When InSe grown at 600 °C (anion share 1) with Mg at a doping level of 10^17.5 cm⁻³ is calculated with our DFT code (r²SCAN), the base-10 logarithm of the hole concentration per cm³ is 17.34, the acceptor energy level is 0.0612 eV and the supersaturation Δμ is 0.472 eV.

When CuI grown at 350 °C (anion share 1) with S at a doping level of 10^18.5 cm⁻³ is calculated with VASP (PBEsol with hybrid band edges), the base-10 logarithm of the hole concentration per cm³ is 19.47, the acceptor energy level is 0.327 eV, the common logarithm of the compensating charge per cubic centimetre is 18.39, the common logarithm of the solubility per cubic centimeter is 19.16 and the supersaturation Δμ is -0.0434 eV.

When beryllium-doped AlAs containing 36 mol% GaAs, with a dopant concentration of 10^19.5 cm⁻³, after growth in 10^−0.5 bar of hydrogen at 900 °C and anion share 0.65 followed by annealing at 575 °C is calculated with VASP (PBEsol), the base-10 logarithm of the hole concentration per cm³ is 19.50, the acceptor energy level is 0.0443 eV, the common logarithm of the compensating charge per cubic centimetre is 15.18, the common logarithm of the solubility per cubic centimeter is 20.52 and the supersaturation Δμ is -0.493 eV.

When BAs grown at 800 °C (anion share 1) with Be at a doping level of 10^19.73 cm⁻³ is calculated with our DFT code (r²SCAN), the base-10 logarithm of the hole concentration per cm³ is 19.73 and the supersaturation Δμ is 0.198 eV.

When the 4H polytype of SiC containing 10^19.1 B dopant atoms/cm³ after growth at 2200 °C in a 10^−1 bar hydrogen ambient with anion share 1 is calculated with our DFT code (r²SCAN) (remark: hydrogen from H2 or its compound with the anion, whichever gives it the lower chemical potential), the base-10 logarithm of the hole concentration per cm³ is 18.29, the common logarithm of the solubility per cubic centimeter is 19.93 and the supersaturation Δμ is -0.627 eV.

We ran VASP (PBEsol) on ZnTe grown at 400 °C (anion share 0.3) with P at a doping level of 10^20.2 cm⁻³ and found that its base-10 logarithm of the hole concentration per cm³ is 20.20 and its supersaturation Δμ is 0.340 eV.

We ran VASP (PBEsol with hybrid band edges) on GaAs, doped with 10^19.55 cm⁻³ Zn, grown at 875 °C with anion share 0.45 and found that its base-10 logarithm of the hole concentration per cm³ is 19.55, its acceptor energy level is 0.0223 eV, its common logarithm of the compensating charge per cubic centimetre is 16.82 and its supersaturation Δμ is -0.195 eV.

We ran VASP (PBEsol with hybrid band edges) on Ge, doped with 10^20.55 cm⁻³ Ga, grown at 900 °C and found that its base-10 logarithm of the hole concentration per cm³ is 20.55.

When the 4H polytype of SiC containing 10^17.8 Al dopant atoms/cm³ after 1500 °C growth in a 10^−1 bar hydrogen ambient with anion share 0.1 followed by annealing at 1200 °C is calculated with our DFT code (r²SCAN) (remark: hydrogen from H2 or its compound with the anion, whichever gives it the lower chemical potential), the base-10 logarithm of the hole concentration per cm³ is 17.31, the acceptor energy level is 0.160 eV and the supersaturation Δμ is -1.21 eV.

When CdTe grown at 1000 °C (anion share 1) with Li at a doping level of 10^20.6 cm⁻³ is calculated with our DFT code (r²SCAN), the base-10 logarithm of the hole concentration per cm³ is 20.26, the acceptor energy level is 0.0498 eV, the common logarithm of the compensating charge per cubic centimetre is 19.67, the common logarithm of the solubility per cubic centimeter is 21.40 and the supersaturation Δμ is -0.143 eV.

When carbon-doped GaP grown at 1000 °C and anion share 0 with a dopant concentration of 10^17 cm⁻³ is calculated with our DFT code (r²SCAN), the base-10 logarithm of the hole concentration per cm³ is 16.98, the acceptor energy level is 0.0392 eV, the common logarithm of the solubility per cubic centimeter is 16.95 and the supersaturation Δμ is 0.0146 eV.

When diamond (C) containing 10^17.65 B atoms/cm³, synthesized in 10^−3 bar of hydrogen at 900 °C and subsequently heat-treated at 575 °C is calculated with VASP (PBEsol with hybrid band edges) (remark: hydrogen from H2 or its compound with the anion, whichever gives it the lower chemical potential), the base-10 logarithm of the hole concentration per cm³ is 15.39, the common logarithm of the solubility per cubic centimeter is 17.41 and the supersaturation Δμ is 0.101 eV.

We ran VASP (PBEsol with hybrid band edges) on CuScO2 containing 10^16 Mg atoms/cm³, grown at 700 °C, anion richness 0 (0 = anion-poor, 1 = anion-rich) and copper share 0.5 and found that its base-10 logarithm of the hole concentration per cm³ is 16.97, its common logarithm of the compensating charge per cubic centimetre is 16.1, its common logarithm of the solubility per cubic centimeter is 19.21 and its supersaturation Δμ is -0.909 eV.

When GaSb, doped with 10^19.65 cm⁻³ Ge, grown at 650 °C with anion share 0 is calculated with our DFT code (r²SCAN), the base-10 logarithm of the hole concentration per cm³ is 19.86, the acceptor energy level is 0.0103 eV, the common logarithm of the compensating charge per cubic centimetre is 13.82 and the supersaturation Δμ is -0.564 eV.

When SiGe:Zn (30% Ge, N_Zn = 10^15.4 cm⁻³, T_growth = 700 °C) is calculated with our DFT code (r²SCAN), the base-10 logarithm of the hole concentration per cm³ is 15.52 and the supersaturation Δμ is -0.0610 eV.

We ran VASP (PBEsol with hybrid band edges) on GaAs grown at 600 °C (anion share 0.5) with Be at a doping level of 10^19 cm⁻³ and found that its base-10 logarithm of the hole concentration per cm³ is 19.00, its acceptor energy level is 0.0202 eV, its common logarithm of the compensating charge per cubic centimetre is 14.89 and its supersaturation Δμ is -0.196 eV.